Computed values

orthorhombic Sc₃AlO₆ (Cmc2₁, no. 36) / r2SCAN meta-GGA (remark: without LO-TO splitting) / highest phonon wavenumber at q = 0 (without LO–TO splitting): 801 cm^-1
rhombohedral CdZnTe₂ (R3m, no. 160), electron carriers / HSE06 + spin-orbit coupling / maximum power factor divided by relaxation time at room temperature: 1.3 ×10¹⁰ W/(m K² s) / maximum power factor divided by relaxation time at 600 K: 3.6 ×10¹⁰ W/(m K² s) / maximum power factor divided by relaxation time at 900 K: 7.0 ×10¹⁰ W/(m K² s)
monoclinic AgSeF₅ (Cc, no. 9) / r2SCAN meta-GGA / powder d_eff: 0.52 pm/V / largest second-harmonic generation d coefficient for all-parallel polarisations: 1.04 pm/V / Miller's ratio: 0.118 pm/V
cubic TiRuIrGa (F-43m, no. 216), temp. 300 K / r2SCAN meta-GGA / lattice thermal conductivity (k_L): 17 W/(m K) / isotopically pure κ_ph: 18 W/(m K) / lattice thermal conductivity of a polycrystal with 100 nm grains: 11 W/(m K) / lattice component of thermal diffusivity: 6.1 mm²/s / isochoric heat capacity per unit volume: 2.73 MJ/(m³ K) / anharmonic phonon linewidth as a percentage of phonon frequency (weighted by heat capacity): 0.39
orthorhombic Ag₂CrF₅ (Immm, no. 71) / r²SCAN+U (remark: may be too low, without LO-TO splitting) / maximum phonon frequency: 617 cm^-1
cubic ZrAuIn (F-43m, no. 216) / r2SCAN meta-GGA (remark: signs depend on the cell's orientation) / electronic contribution to the Pockels coefficient r41: 3.98 pm/V
TaW (Cmmm) / r2SCAN meta-GGA / SC gap: 0.088 meV / λ_L: 31 nm / coherence length: 1200 nm / phonon-enhanced Sommerfeld coefficient: 5.2 mJ/(K² mol of formula units) / N(E_F) for both spins: 0.76 per eV per atom / plasma frequency ω_p: 7.8 eV
trigonal BaAgGaF₆ (P312, no. 149), holes / HSE06 + spin-orbit coupling (remark: The holes are so heavy that they may hop rather than move in bands, which the calculation assumes) / thermopower at 900 K for a doping level of 1e+18 cm⁻³: 875 μV/K / thermopower at 900 K for a doping level of 1e+19 cm⁻³: 677 μV/K / thermopower at 900 K for a doping level of 1e+20 cm⁻³: 478 μV/K / thermopower at 900 K for a doping level of 1e+21 cm⁻³: 278 μV/K